Computed values

revTPSS gives trisodium phosphide (Na3P) (No. 221) a theoretical band gap Eg of 0.45 eV.

r²SCAN gives Ti3Cu (Pm-3m) an E_f of 0.04 eV/atom.

optPBE-vdW predicts that yttrium zirconate (Y2Zr2O7) (No. 12) (remark: doubtful: it includes the strain energy of another functional's geometry) has an E_f of -3.69 eV/atom. As measured, Y2Zr2O7 (Fm-3m) has a formation enthalpy of -985.18 kcal/mol (298 K).

HSE06+D3(BJ) gives Ge2TeSe6 (No. 162) (remark: doubtful) a theoretical band gap Eg of 0.28 eV.

PBEsol gives BiFeTe (No. 14) (in the unit cell of FeSbTe) (remark: doubtful: the gap is so narrow that the bands may be inverted) a hole effective mass (harmonic mean over directions) of 0.445 m₀.

PBEsol gives NiFePt2 (No. 44) a magnetization M of 1.09 Bohr magnetons per atom.

r2SCAN+D3(BJ) predicts that technetium(VI) fluoride (TcF6) (No. 148) has a near-Fermi-level density of states (DOS, window half-width ≈ 0.2 eV) of 1.775 states/eV per atom.

r2SCAN+rVV10 gives MoLi3O3Br3 (No. 146) a theoretical lowest direct band-gap energy E_dir of 2.464 eV.